crystal  symmetry  case  measured  theory  result
SnCu2Hf2SiAs2  P-4m2  -  -  DFT (PBEsol)  density of states within about 0.2 eV of the Fermi energy 0.153 states/eV per atom; Voigt–Reuss–Hill shear modulus 73.19 GPa; E_VRH 185.2 GPa; single-crystal elastic constant C11 234.6 GPa; single-crystal elastic constant C12 93.38 GPa; single-crystal elastic constant C13 87.89 GPa
delafossite AgInO2  R-3m  +1.2% shear strain between [11-20] and [0001]  unstrained AgInO2 (α, delafossite, R-3m): band gap 1.9 eV  mBEEF  calculated band gap 0.7 eV